When Zr2Ti4NbN7 (R-3m) is calculated with r²SCAN+rVV10, the N(E) within ~0.4 eV of EF is 0.389 states/eV per atom.
When HfCo6Ge4Si2 (P-6m2) (+1% biaxial strain in the (11-20) plane) is calculated with r²SCAN, the N(E) within ~0.4 eV of EF is 0.566 states/eV per atom, the energy difference ΔE with respect to the unstrained lattice is 3.382 meV/atom and the mean in-plane normal stress in the tension-positive convention is 4.396 GPa.
When orthorhombic iron digermanide (FeGe2) (Fmmm) ((110)-plane biaxial strain: -2%) is calculated with GGA-PBE (remark: doubtful: the run may have ended in a false, metastable or unconverged electronic or spin state), the N(E) within ~0.4 eV of EF is 0.432 states/eV per atom and the maximum local spin moment is 1.255 μB. Experimentally, unstrained FeGe2 (I4/mcm) has an ordered moment of 1 μB (for Fe, 4.2 K, approximate).
We ran DFT-LDA on monoclinic Sb2I2F11 (C2) and found that its N(E) within ~0.4 eV of EF is 0.154 states/eV per atom.
When CoPdNi2Si8 (Cm) is calculated with SCAN, the N(E) within ~0.4 eV of EF is 0.188 states/eV per atom.
We ran GGA-PBE on HfVO4 (Pmc21) (+1% uniaxial strain along [001], other dimensions held) and found that its N(E) within ~0.4 eV of EF is 0.193 states/eV per atom, its degree of spin polarisation around EF is 83.65 % and its maximum local spin moment is 1.131 μB.
When trigonal Sn6PdAgAu4 (P3m1) is calculated with GGA-PBEsol, the N(E) within ~0.4 eV of EF is 0.367 states/eV per atom.
We ran GGA-PBEsol on trigonal CrNbTiN3 (P-3m1) (P-3m1-ordered, unlike-pair fraction 33%) and found that its N(E) within ~0.4 eV of EF is 0.462 states/eV per atom, its degree of spin polarisation around EF is -1.82 %, its maximum local spin moment is 2.051 μB and its relative energy E_rel (reference: P3m1 ordering) is 1.807 meV/atom.
We ran GGA-PBEsol on trigonal PdMnSbBi (P3m1) and found that its N(E) within ~0.4 eV of EF is 0.628 states/eV per atom and its maximum local spin moment is 3.363 μB.
When ZrFe4Al8 (I4/mmm) (no spin) is calculated with LAK (remark: doubtful: the average over energy may be far from the value at the Fermi level itself, and can even change the other way), the N(E) within ~0.4 eV of EF is 0.874 states/eV per atom.
When tetragonal Al6Ni2PtRh3 (P4mm) is calculated with AM05, the N(E) within ~0.4 eV of EF is 0.389 states/eV per atom.
We ran GGA-PBEsol on monoclinic Ni7Co2Mn3 (P2/m) ((001)-plane biaxial strain: +0.8%) and found that its N(E) within ~0.4 eV of EF is 1.303 states/eV per atom, its degree of spin polarisation around EF is 18.72 %, its maximum local spin moment is 2.767 μB, its energy difference ΔE with respect to the unstrained lattice is 1.871 meV/atom and its mean in-plane normal stress in the tension-positive convention is 3.313 GPa.
When Nb3MoO8 (C222) (-0.75% uniaxial strain along [001]) is calculated with GGA-PBEsol, the N(E) within ~0.4 eV of EF is 0.171 states/eV per atom, the energy difference ΔE with respect to the unstrained lattice is 0.534 meV/atom and the stress along the uniaxial loading direction (positive for tension) is -1.753 GPa.
When monoclinic Mn2LiO3 (C2/c) ((100)-plane biaxial strain: +3%) is calculated with PW91 (remark: not the ground state), the N(E) within ~0.4 eV of EF is 0.347 states/eV per atom, the degree of spin polarisation around EF is 37.00 % and the maximum local spin moment is 4.125 μB.
We ran r²SCAN+rVV10 on orthorhombic Ga2Ag2TaSc (Pmc2_1) and found that its N(E) within ~0.4 eV of EF is 0.366 states/eV per atom.
We ran GGA-PBEsol on trigonal Mo2W2TaC5 (P3m1) (strained +1.5% in shear between [0001] and [1-100]) and found that its N(E) within ~0.4 eV of EF is 0.290 states/eV per atom, its energy difference ΔE with respect to the unstrained lattice is 1.841 meV/atom and its shear stress σs is 3.769 GPa.
We ran GGA-PBEsol on hexagonal Ni6ScAsP3 (P-6m2) and found that its N(E) within ~0.4 eV of EF is 0.561 states/eV per atom.
We ran GGA-PBE on monoclinic NiPt7Ge3Si5 (Pm) ((001)-plane biaxial strain: -1.2%) and found that its N(E) within ~0.4 eV of EF is 0.288 states/eV per atom.
We ran rev-vdW-DF2 on TiMo3S8 (P-6m2) (remark: doubtful: the average over energy may be far from the value at the Fermi level itself, and can even change the other way) and found that its N(E) within ~0.4 eV of EF is 0.133 states/eV per atom.
When trigonal Pb2Si4CGe5 (P3m1) (under 4.5 GPa pressure) is calculated with rVV10, the N(E) within ~0.4 eV of EF is 0.375 states/eV per atom.
We ran GGA-PBE on orthorhombic VNbO4 (Pmn2_1) and found that its N(E) within ~0.4 eV of EF is 0.437 states/eV per atom, its degree of spin polarisation around EF is 69.20 % and its maximum local spin moment is 1.667 μB.
When orthorhombic TaHfN2 (Amm2) (+1% [001] uniaxial strain) is calculated with GGA-PBEsol, the N(E) within ~0.4 eV of EF is 0.317 states/eV per atom, the energy difference ΔE with respect to the unstrained lattice is 1.666 meV/atom and the stress along the uniaxial loading direction (positive for tension) is 4.807 GPa.
When Hf2ZrTaO8 (Pmm2) (+0.5% biaxial strain in the (001) plane) is calculated with GGA-PBEsol (remark: doubtful), the N(E) within ~0.4 eV of EF is 0.291 states/eV per atom.
When monoclinic Si2GeSn (Cm) (-1% [100] uniaxial strain) is calculated with GGA-PBEsol, the N(E) within ~0.4 eV of EF is 0.117 states/eV per atom, the energy difference ΔE with respect to the unstrained lattice is 0.671 meV/atom and the stress along the uniaxial loading direction (positive for tension) is -0.835 GPa.
When tetragonal NbZrN2 (P4/mmm) is calculated with r²SCAN, the N(E) within ~0.4 eV of EF is 0.412 states/eV per atom.
When orthorhombic Nb2ZrHfO8 (Pmm2) is calculated with PW91 (remark: doubtful: the average over energy may be far from the value at the Fermi level itself, and can even change the other way), the N(E) within ~0.4 eV of EF is 0.494 states/eV per atom.
We ran GFN1-xTB (tight binding) on monoclinic SnSi7 (P2_1/m) (+1.6% strain along the [001] axis, no transverse cell relaxation) and found that its N(E) within ~0.4 eV of EF is 0.131 states/eV per atom, its energy difference ΔE with respect to the unstrained lattice is 2.651 meV/atom and its stress along the uniaxial loading direction (positive for tension) is 2.236 GPa.
We ran GGA-PBE on monoclinic Ni5CoIr2Si8 (Pm) and found that its N(E) within ~0.4 eV of EF is 0.324 states/eV per atom.
When orthorhombic CoTiSi (Pnma) (-3% [010] uniaxial strain) is calculated with optB88-vdW (remark: doubtful: the average over energy may be far from the value at the Fermi level itself, and can even change the other way), the N(E) within ~0.4 eV of EF is 0.815 states/eV per atom.
When orthorhombic Al12NbTaTi2 (Pmmm) is calculated with r²SCAN, the N(E) within ~0.4 eV of EF is 0.285 states/eV per atom.
We ran DFT-LDA on δ-molybdenum mononitride (P6_3mc) (+2% (0001) biaxial strain, out-of-plane dimension fixed) and found that its N(E) within ~0.4 eV of EF is 0.395 states/eV per atom, its energy difference ΔE with respect to the unstrained lattice is 18.36 meV/atom and its mean in-plane normal stress in the tension-positive convention is 14.82 GPa.
We ran GGA-PBEsol on hexagonal WVN2 (P-6m2) and found that its N(E) within ~0.4 eV of EF is 0.348 states/eV per atom.